Calculated properties

Na substituting for Ge in GeS2 (I-42d) (1 in 10) was studied in DFT-LDA (remark: doubtful: it includes the strain energy of another functional's geometry), where its substitution energy equals 1.56 eV.